Simulation summary

crystal, space group, case, functional, remark, result
Si–N bond-breaking reaction of Si(NHSiH₃)₂F-NHSiH₃ (a cluster representing silicon nitride) with HF and acetic acid in water, -, "3 further explicit waters, etchant at 1 mol/L, its parts already together, associative path", PBE0-D3(BJ)/SMD//B3LYP-D4, this method missed its lab check; the change with temperature is unreliable; ωB97M-V's Si-N barriers are far below those from measured etch rates, "log10 k (Eyring, per bond, k in s⁻¹, 80 °C, 1 M preassociated etchant) 4.1"
InGaZnO4, P2/m, "Rh on Ga's site, Ga and Zn ordered in rows, charge +1, spin 1/2, about Cs symmetry, nucleus: Ga with 4 O at 1.88 to 1.91 Å, 3.15 Å from the atom with the most spin", PBEsol on HSE06 geometries, "the sign means little, as η is near 1", ⁶⁹Ga quadrupolar coupling constant CQ 8.56 MHz
an N vacancy near the interface of SiO2 on GaN(1-100), -, "3.4 Å into the GaN from interface 2, at a site bonded to 4 Ga", DFT-HSE06, one site in one model, "net spin magnetic moment in charge state -1 0.00 μB; shortest distance between Ga atoms on opposite sides of the vacancy, charge state -1 2.65 angstrom"
the Σ5 (430)/(100)[001] asymmetric tilt grain boundary in rock-salt MgO, -, -, DFT-r2SCAN, not checked against measurements, "grain-boundary energy, γGB 1.814 J m⁻²; ΔV/A 1.21 angstrom"
gaseous Rh(SiH3)(CO)4⁺, -, "doublet, cation of: tetracarbonyl(silyl)rhodium", ωB97X-D3(BJ), -, Rh–Si separation 2.428 angstrom; min. Rh-C distance (centre to ligand) 1.990 angstrom; longest center-to-ligand Rh–C distance 2.109 angstrom; smallest ∠(C–Rh–C) 96 °; widest C–Rh–C angle 160 °; smallest angle subtended at rhodium by its carbon and silicon neighbours 82 °
a single Cu adatom on Ir(111) under 3% of biaxial tension, -, -, transition-state theory on RPBE with r²SCAN+rVV10's prefactor, not checked against measurements, per-path rate constant for hopping in the lowest-barrier direction at 25 °C 1.3e+10 s⁻¹; per-path rate constant for hopping in the lowest-barrier direction at 100 °C 3.6e+10 s⁻¹
gas-phase dissociation Hf(MeCp)(NMe2)2⁺ → Hf(NMe2)2⁺ + MeCp, -, -, ωB97M-V//ωB97X-D3(BJ), not checked against measurements, reaction energy for dissociation at 0 K 4.84 eV
bare Ru(0001), -, "Si atom (bonded to N and 3 C) of intact adsorbed SiMe3(NMe2), coverage 0.99 per nm²", r²SCAN+rVV10, -, interatomic distance between bonded Si and N atoms 1.82 angstrom; length of the shortest silicon–carbon bond 1.86 angstrom; longest Si–C bond 1.88 angstrom; height h above the top non-H atom of the adsorbate-free slab 3.4 angstrom
gas-phase reaction Si(OtBu)4 + H2S → Si(OtBu)3(SH) + tBuOH, -, -, ωB97M(2)//ωB97M-V, not checked against measurements; the barrier from the reactants' complex may be much higher, "ΔH^‡ at 298 K for one step, referenced to isolated reactants 171.3 kJ/mol"
hydroxylated m-ZrO₂(-111) at a bridging OH coverage of 4.5 nm⁻², -, "surface O atom (bonded to H and Zr; accepting an H bond from O; 0.4 Å above the adsorbate-free surface's top heavy atom) beside intact adsorbed SiMe3(NMe2), coverage 0.75 per nm²", HSE06 ΔSCF on r²SCAN+rVV10 geometries, "its lab check passed, but had no case like this; a bond of the surface opens", "O 1s core-level binding energy (CLBE, from the surface's pre-adsorption vacuum level, aligned to one measured peak) 535.30 eV; O 1s binding energy shift relative to the substrate peak 0.67 eV"
Al₈Mo₃, "C2/m, #12", "atomic site-swapping disorder, long-range order parameter 0.75, where 1 is ordered and 0 random", DFT-PBEsol, "a cell changed shape, which a film might not allow", "rms displacement u_rms of atoms from their lattice sites 0.21 angstrom; largest principal strain against the perfect crystal at equal volume (in any cell, uncertain by up to 2 points) 3.9 %"
wurtzite-structure AlN with 8.33% of its cation sites occupied by La, -, "(0001) film at -2% biaxial strain, one quasi-random Al44La4N48 cell", DFT-r2SCAN, not checked against measurements, static dielectric constant perpendicular to c at fixed strain 9.17; clamped static relative permittivity along the c axis 11.05